{"compound": "interstitial H near the interface of amorphous Al2O3 on β-Ga2O3(-201)", "system": "0.2 Å into the β-Ga2O3 from interface 1, bonded to 1 O at charge +1, bonded to 3 Al at charge -1", "method": "hybrid DFT (HSE06)", "remark": "one site in one model; its depth differs with its charge", "total spin magnetic moment (q = +1) [μB]": 0.00, "shortest bond length of the H atom, to O, charge state +1 [Å]": 0.979, "IAO-based partial atomic charge on H at total charge +1 [e]": 0.39}
{"compound": "near-interface Si vacancy at nitrided SiO₂ on the polar faces of 4H-SiC", "system": "3.8 Å into the 4H-SiC from interface 2, the C face, (000-1), of 4H-SiC against nitrided SiO2, at a site bonded to 4 C", "method": "hybrid DFT (HSE06)", "remark": "one site in one model", "total spin magnetic moment (q = -1) [μB]": 3, "d(C–C), shortest across the vacancy in the -1 charge state [Å]": 3.30, "largest atomic Hirshfeld spin population, on C, charge state -1 [μB]": 0.52}
{"compound": "interstitial H near the interface of Si3N4 on the polar faces of Al0.25Ga0.75N", "system": "2.0 Å into the Al0.25Ga0.75N from interface 2, the N face, (000-1), of Al0.25Ga0.75N against Si3N4, bonded to 1 N at charge +1, bonded to 3 Al at charge -1", "method": "hybrid DFT (HSE06)", "remark": "one site in one model", "total spin magnetic moment (q = +1) [μB]": 0.00, "shortest bond length of the H atom, to N, charge state +1 [Å]": 1.020, "IAO-based partial atomic charge on H at total charge +1 [e]": 0.26}
{"compound": "single Se atom on free-standing graphene, divacancy with 4 rim C → N substitutions", "system": "as landed", "method": "rev-vdW-DF2 on r²SCAN+rVV10 geometries", "remark": "the spin state depends on the k-mesh", "total spin magnetic moment [μB]": 0.67}
{"compound": "extra rhodium atom in amorphous SiOₓ where x = 1.75", "system": "defect charge +2, energetically preferred site of each cell, arithmetic mean over cells", "method": "DFT (r2SCAN)", "remark": "the glass is a bond-switching model", "total magnetic moment [μB]": 1}
{"compound": "missing O atom with 2 Al in place of 2 of its Hf neighbours near the interface of monoclinic HfO₂(001) on amorphous SiO₂", "system": "0.2 Å inside the m-HfO₂ layer, measured from interface 1", "method": "hybrid DFT (HSE06)", "remark": "one site in one model", "total spin magnetic moment (q = +1) [μB]": 1, "largest atomic Hirshfeld spin population, on O, charge state +1 [μB]": 0.77}
{"compound": "an adatom of Ni on free-standing monolayer arsenene (buckled honeycomb)", "method": "hybrid DFT (HSE06)", "remark": "such sites, shapes and spins missed their lab check", "M_tot (spin only, q = +1) [μB]": 1, "nearest-neighbor distance of the Ni atom (to As) in the +1 charge state [Å]": 2.41, "Δz of Ni above the outermost atomic plane (q = +1) [Å]": 1.18, "net Bader charge of Ni in the +1 charge state [e]": 0.36, "M_tot (spin only, q = 0) [μB]": 0.0, "nearest-neighbor distance of the Ni atom (to As) in the 0 charge state [Å]": 2.33}
{"compound": "In_Si–H complex near the SiO₂/Si(001) interface (model 3)", "system": "Si side of interface 1, d = 3.4 Å", "method": "hybrid DFT (HSE06)", "remark": "one site in one model; the passivant doesn't stay bonded at the defect; its rebonding leaves an atom further out short of a bond; its depth differs with its charge", "total spin magnetic moment (q = -1) [μB]": 1, "largest atomic Hirshfeld spin population, on Si, charge state -1 [μB]": 0.48}